An O atom (bonded to 3 In and 1 Zn; 3.18 Å from the defect) at interstitial H (charge +1; as a hydroxyl; nearest metals In at 2.6 Å, In at 2.6 Å, In at 2.6 Å, In at 2.8 Å and Zn at 2.8 Å) in amorphous indium zinc oxide with an atomic In:Zn ratio of 5:1 was studied in r²SCAN (remark: not checked against measurements; a learned potential made the glass; includes a lasting rearrangement of the glass; without the cell's charged background, about 0.2 eV higher per unit of positive charge; with the core hole its sign may differ), where its initial-state O 1s binding-energy shift (relative to its element's mean in the defect-free film) equals 0.64 eV and its initial-state O 1s binding-energy shift (relative to the same atom without the defect) equals 0.20 eV.